Calculated properties

A two-dimensional crystal of SnTiS3Se [Pm] (2 monolayers) was studied in r²SCAN+rVV10, where its cleavage energy equals 0.30 J/m². Within PBE+D3(BJ), a two-dimensional crystal of ordered Cd0.5Hg0.5Cl2 [C2/m] (1-layer slab) is found to have a cleavage energy of 0.19 J/m².